Computed values

| Crystal | Symmetry | System | Method | Result |
|---|---|---|---|---|
| NbMoO$_5$ | Amm2, no. 38 | ε$_{biax}$ = +1.2% in the (001) plane | PBEsol | density of states N(E) averaged over approximately E$_F$ ± 0.2 eV 0.299 states/eV per atom; spin polarization around the Fermi energy 33.65 %; largest local spin magnetic moment μ$_{spin}$ 0.287 Bohr magnetons; strain energy 5.195 meV atom⁻¹; mean in-plane stress (negative in compression) 5.202 GPa |
| Ag2CuSn | Pmm2 | +0.5% uniaxial strain along [001] | LDA | density of states N(E) averaged over approximately E$_F$ ± 0.2 eV 0.261 states/eV per atom |
| yttrium trialuminide (YAl$_3$) | Fm-3m, no. 225 | - | PBEsol | density of states N(E) averaged over approximately E$_F$ ± 0.2 eV 0.610 states/eV per atom; Fermi-surface average of v$_F$ 7.244 10⁵ m/s |
| SnNb$_2$S$_6$ | - | two-dimensional (2D) nanosheet | PBEsol | density of states N(E) averaged over approximately E$_F$ ± 0.2 eV 0.220 states/eV per atom |
| Pt6GaBi | P4/mmm | - | r2SCAN+rVV10 | density of states N(E) averaged over approximately E$_F$ ± 0.2 eV 0.457 states/eV per atom |
| PtNiGe | Pm, no. 6 | +1% uniaxial deformation along [001] | PBEsol | density of states N(E) averaged over approximately E$_F$ ± 0.2 eV 0.270 states/eV per atom; strain energy 0.409 meV atom⁻¹; uniaxial stress σ (positive in tension) 1.031 GPa |
| Sc$_3$CoC$_4$ | Immm, no. 71 | - | optB86b-vdW | density of states N(E) averaged over approximately E$_F$ ± 0.2 eV 0.379 states/eV per atom |
| Cu$_2$TlSe$_2$ | I4/mmm, no. 139 | ε$_{biax}$ = +1.2% in the (100) plane | r2SCAN+rVV10 | density of states N(E) averaged over approximately E$_F$ ± 0.2 eV 0.444 states/eV per atom |